* Ta3NbW2Ag2 (space group Pmm2): r²SCAN heat of formation 0.21 eV per atom
* ZrV<sub>2</sub>N<sub>3</sub> (space group No. 155): SCAN+rVV10 (remark: doubtful: it includes the strain energy of another functional's geometry) heat of formation -1.42 eV per atom
* BaAlAs2O8 (space group P-3m1): HSE06 heat of formation -1.84 eV per atom
* HfAgSn<sub>2</sub> (space group No. 123): PET-OMAD-S (machine-learned potential) heat of formation -0.19 eV per atom
* LaSeO<sub>3</sub>F (space group No. 2): GGA-PBEsol heat of formation -2.41 eV per atom
* GeO<sub>2</sub> (space group No. 12): GGA-PBEsol heat of formation -1.71 eV per atom [lab value: GeO2 (phase not stated): formation enthalpy -128.6 kcal/mol (298 K)]
* Sr<sub>2</sub>Zn<sub>2</sub>GeSn (space group No. 187): MACE-MPA-0 (machine-learned potential) heat of formation -0.51 eV per atom
* YAgNiGe<sub>2</sub> (space group No. 119): PET-OMat-S (machine-learned potential) heat of formation -0.47 eV per atom
* ZrSn2S2Se4 (space group C2/m): r²SCAN+D3(BJ) heat of formation -0.83 eV per atom
* Al3Y2GaN6 (space group P-6m2): GAM (remark: doubtful: it includes the strain energy of another functional's geometry) heat of formation -0.25 eV per atom
* In<sub>4</sub>P<sub>3</sub>Sb (space group No. 121): GGA-PBEsol heat of formation -0.15 eV per atom
* Zr<sub>3</sub>PdPt<sub>2</sub>Zn<sub>3</sub>In<sub>3</sub> (space group No. 44): r²SCAN+D3(BJ)-ATM (remark: doubtful: it includes the strain energy of another functional's geometry) heat of formation -0.60 eV per atom
* TiIr5P (space group P4/mmm): mBEEF heat of formation -0.59 eV per atom
* TaRhRu<sub>2</sub> (space group No. 119): HSE06 (remark: doubtful: it includes the strain energy of another functional's geometry) heat of formation -0.37 eV per atom
* VAg<sub>2</sub> (space group No. 191): GGA-PBEsol (remark: not the ground state; doubtful) heat of formation 0.40 eV per atom
* Sc<sub>3</sub>Zn (space group No. 139): GGA-PBEsol heat of formation -0.06 eV per atom